bare Co(0001) slab, surface Co atom (bonded to 9 Co, and to Al of the adsorbate; level with the adsorbate-free surface's top heavy atom; one of 3 alike) beside reacted AlCl3 (split into AlCl (on Co) and 2 × Cl (on Co)), adsorbate coverage of 1.19 per nm² / PBEsol ΔSCF on r2SCAN+rVV10 geometries (remark: its lab check passed, but had no case like this; its calibration, in a metal, may not carry over; other products may be lower; about the mean of a spin-split line) / Co 2p3/2 core-level binding energy relative to EF (calibrated against one experimental peak): 778.22 eV
bare CoSi2(111), ending in a Si-Co-Si trilayer, surface Co atom (bonded to 7 Si, and to Ga of the adsorbate; 0.6 Å below the adsorbate-free surface's top heavy atom) beside reacted GaEt3 (split into C4H10Ga (on Co and Si) and C2H5 (on Si)), coverage 0.91 per nm² / r2SCAN ΔSCF on r2SCAN+rVV10 geometries (remark: its lab check passed, but had no case like this; its calibration, in a metal, may not carry over; other products may be lower) / Co 2p3/2 core-level binding energy relative to EF (calibrated against one experimental peak): 778.33 eV